Calculated properties

[DFT (LDA)] YScInN3 (Imm2): electron effective mass = 0.38 m_e
[PW91] Ge2Sc2STe4 (Cm) (remark: doubtful): electron effective mass = 0.60 m_e
[DFT-r2SCAN] GaAl2PAs2 (Cm), -1.5% biaxial strain in the (001) plane: electron effective mass = 0.34 m_e
[SCAN] InGaAlSb3 (Cm) (remark: doubtful: the gap is so narrow that the bands may be inverted): electron effective mass = 0.02 m_e
[DFT (LDA)] YGaAlN3 (P3m1): electron effective mass = 0.20 m_e
[PBE+D3(BJ)] beta-silicon nitride (P63/m), +0.5% biaxial strain in the (10-10) plane: electron effective mass = 0.50 m_e [lab value: Si3N4 (amorphous): electron mass 0.5 m_e (film, approximate value)]
[DFT-PBE] MgCr2O4 (magnesium chromite) (Cmc21), -0.5% uniaxial strain along [001]: electron effective mass = 2.02 m_e
[DFT (LDA)] Ga2AlSbAs2 (Cm), -2% biaxial strain in the (001) plane: electron effective mass = 0.06 m_e